We ran r2SCAN on r2SCAN+rVV10 geometries on an O atom (in Cl2HHfO2; bonded to O and Hf; accepting an H bond from O) of the adsorbed product of the step O-HfCl3* + H2O2 → O-HfCl2(OOH)* + HCl (earlier: HfCl4 binds at O-H and loses Cl as HCl) on α-cristobalite SiO2(101) with 4.9 single silanols per nm² (coverage 0.61 per nm²) (remark: the product may have lower forms; less sure, as electrons probably drifted into a level that the hole pulls down) and found that its Bader charge on O in the core-hole state, including the charge of the hole is -0.26 e and its increase in the adsorbate's Bader electron population with the core hole (an overestimate of the charge transfer) is 0.18.